Calculated properties

an isolated pair of neutral Zr and Re atoms, lowest electronic state found, relative to the separate atoms / scalar-relativistic MP2 (remark: not checked against measurements) / interaction energy (0.7 Å apart): 1034.5 eV / interaction energy (0.8 Å apart): 613.3 eV / interaction energy (0.9 Å apart): 366.0 eV / interaction energy (1 Å apart): 219.1 eV
pair of neutral Ti and Pt atoms in vacuum, lowest electronic state found, relative to the separate atoms / scalar-relativistic PBE0 (remark: not checked against measurements; lacks spin-orbit coupling, which matters here) / interaction energy (1 Å apart): 141.4 eV / interaction energy (1.1 Å apart): 85.47 eV / interaction energy (1.2 Å apart): 51.35 eV / interaction energy (1.3 Å apart): 29.87 eV / interaction energy (1.4 Å apart): 16.26 eV / interaction energy (1.5 Å apart): 7.832 eV
an isolated pair of neutral He and Be atoms, lowest electronic state found, relative to the separate atoms / scalar-relativistic r2SCAN (remark: not checked against measurements) / interaction energy (1.2 Å apart): 2.608 eV / interaction energy (1.3 Å apart): 2.112 eV / interaction energy (1.4 Å apart): 1.748 eV / interaction energy (1.5 Å apart): 1.460 eV / interaction energy (1.6 Å apart): 1.222 eV / interaction energy (1.8 Å apart): 0.841 eV
pair of neutral Rb and Ta atoms in vacuum, lowest electronic state found, relative to the separate atoms / scalar-relativistic PBE0 (remark: not checked against measurements; lacks spin-orbit coupling, which matters here) / interaction energy (1.8 Å apart): 8.771 eV / interaction energy (2 Å apart): 3.967 eV / interaction energy (2.2 Å apart): 1.811 eV / interaction energy (2.4 Å apart): 0.652 eV / interaction energy (2.6 Å apart): -0.047 eV / interaction energy (2.8 Å apart): -0.448 eV
pair of neutral B and Te atoms in vacuum, lowest electronic state found, relative to the separate atoms / scalar-relativistic MP2 (remark: not checked against measurements) / interaction energy (1 Å apart): 52.26 eV / interaction energy (1.1 Å apart): 33.39 eV / interaction energy (1.2 Å apart): 20.29 eV / interaction energy (1.3 Å apart): 11.20 eV / interaction energy (1.4 Å apart): 5.030 eV / interaction energy (1.5 Å apart): 0.989 eV
pair of neutral Co and Ag atoms in vacuum, lowest electronic state found, relative to the separate atoms / scalar-relativistic LDA (remark: not checked against measurements) / interaction energy (0.7 Å apart): 571.0 eV / interaction energy (0.8 Å apart): 333.8 eV / interaction energy (0.9 Å apart): 204.4 eV / interaction energy (1 Å apart): 128.3 eV / interaction energy (1.1 Å apart): 81.08 eV / interaction energy (1.2 Å apart): 50.96 eV
an isolated pair of neutral Hg and Bi atoms, lowest electronic state found, relative to the separate atoms / scalar-relativistic LDA (remark: not checked against measurements; lacks spin-orbit coupling, which matters here) / interaction energy (1.2 Å apart): 175.9 eV / interaction energy (1.3 Å apart): 114.8 eV / interaction energy (1.4 Å apart): 74.43 eV / interaction energy (1.5 Å apart): 48.30 eV / interaction energy (1.6 Å apart): 31.26 eV / interaction energy (1.8 Å apart): 12.78 eV
pair of neutral Ca and V atoms in vacuum, lowest electronic state found, relative to the separate atoms / scalar-relativistic Hartree-Fock (remark: not checked against measurements) / interaction energy (0.5 Å apart): 925.2 eV / interaction energy (0.6 Å apart): 543.9 eV / interaction energy (0.7 Å apart): 314.4 eV / interaction energy (0.8 Å apart): 188.2 eV / interaction energy (0.9 Å apart): 122.7 eV / interaction energy (1 Å apart): 82.04 eV
pair of neutral He and Hg atoms in vacuum, lowest electronic state found, relative to the separate atoms / scalar-relativistic MP2 (remark: not checked against measurements) / interaction energy (0.8 Å apart): 59.75 eV / interaction energy (0.9 Å apart): 38.70 eV / interaction energy (1 Å apart): 25.58 eV / interaction energy (1.1 Å apart): 17.24 eV / interaction energy (1.2 Å apart): 11.86 eV / interaction energy (1.3 Å apart): 8.318 eV
pair of neutral Ca and Os atoms in vacuum, lowest electronic state found, relative to the separate atoms / scalar-relativistic r2SCAN (remark: not checked against measurements; lacks spin-orbit coupling, which matters here) / interaction energy (1 Å apart): 135.3 eV / interaction energy (1.1 Å apart): 83.15 eV / interaction energy (1.2 Å apart): 50.95 eV / interaction energy (1.3 Å apart): 30.62 eV / interaction energy (1.4 Å apart): 17.78 eV / interaction energy (1.5 Å apart): 9.850 eV
an isolated pair of neutral V atoms, lowest electronic state found, relative to the separate atoms / scalar-relativistic r2SCAN (remark: not checked against measurements; r2SCAN's free V atom has a configuration that isn't the lowest in CCSD(T)) / interaction energy (1.4 Å apart): 1.574 eV / interaction energy (1.5 Å apart): -0.638 eV / interaction energy (1.6 Å apart): -1.420 eV
pair of neutral Ni and Kr atoms in vacuum, lowest electronic state found, relative to the separate atoms / scalar-relativistic MP2 (remark: not checked against measurements) / interaction energy (0.8 Å apart): 297.9 eV / interaction energy (0.9 Å apart): 172.0 eV / interaction energy (1 Å apart): 103.0 eV / interaction energy (1.1 Å apart): 63.11 eV / interaction energy (1.2 Å apart): 38.89 eV / interaction energy (1.3 Å apart): 23.61 eV